Simulation summary

formula  space group  functional  remark  average DOS within approximately ±0.2 eV of the Fermi level [states/eV per atom]
La2NiCdSb4  P-4m2  GGA-PBEsol  doubtful  0.331